Formula	Space group	Functional	Remark	Result
marcasite-type osmium diantimonide(110)	-	r2SCAN+rVV10	-	vacuum work function 4.28 eV
ScGaCO	R3m	HSE06+D3	-	enthalpy of formation -1.38 eV per atom
marcasite-type iron diselenide	Pnnm, No. 58	HSE06 hybrid DFT	-	calculated minimum vertical gap between the valence and conduction bands 2.18 eV
Pb in Ag at 295 °C and −1.2 GPa	-	VASP (PBE)	positive pressure is hydrostatic tension	lattice relaxation volume of the solute 10.4 Å3; jump-rate prefactor 1.41 THz; activation energy for solute diffusion 1.30 eV; common logarithm of the diffusion constant of the solute in cm²/sec -13.59
BP with Be impurities at 10^18.2 cm⁻³, grown at 1100 °C under conditions corresponding to 1 on a scale from anion-poor (0) to anion-rich (1)	-	VASP (PBEsol with hybrid band edges)	in holes, at the solubility limit	log10 doping limit (cm⁻³) 18.03
delafossite CuLaO₂(011̄2)	-	r2SCAN+rVV10	-	ionization potential 4.15 eV
MgZn4Cl10	R-3m	G0W0 from r2SCAN (with r2SCAN's spin-orbit coupling added)	-	minimum vertical band gap from one-shot GW with spin-orbit coupling 6.93 eV; calculated difference between the direct and fundamental band gaps (G0W0+SOC) 0.02 eV
LuSI	Pmmn	r2SCAN+rVV10	-	volume per atom 32.1 Å³/atom
ZnTe–MgTe alloy (3% MgTe) doped with Ag to 10^18.3 cm⁻³, grown at 800 °C, anion share 0.55 and a hydrogen partial pressure of 10^0 bar, with a post-growth anneal at 450 °C	-	VASP (PBEsol)	-	common logarithm of the solubility per cubic centimeter 19.83; dopant supersaturation -0.535 eV
Nb₂Zr₃Si₃B	P6₃/mcm, No. 193	r2SCAN meta-GGA	-	enthalpy of formation -0.89 eV per atom
Rb₂CF₆	P4̄2₁m, No. 113	r2SCAN meta-GGA	-	net magnetization 0.00 μB per atom
HfLaKO₄	P4/nmm, No. 129	r2SCAN meta-GGA	-	enthalpy of formation -3.34 eV per atom